| Formula | Symmetry | Functional | Result |
|---|---|---|---|
| HgBeTe2 | I-42d | r2SCAN+rVV10 | theoretical density 6.94 g/cm^3; energy relative to competing phases 13 meV atom⁻¹; E<sub>coh</sub> 2.69 eV atom⁻¹ |
| CaLaFeWO<sub>6</sub> | P1 | r2SCAN+U | theoretical density 6.84 g/cm^3; energy relative to competing phases 51 meV atom⁻¹ |